{"compound": "Ti6CoCuRh4", "space_group": "I4/mmm", "method": "BEEF-vdW", "remark": "doubtful: the cell and its end members may not have kept one structure", "energy of mixing from Ti3CoRh2 and Ti3CuRh2 in the P4/mmm structure [meV/atom]": 4.595}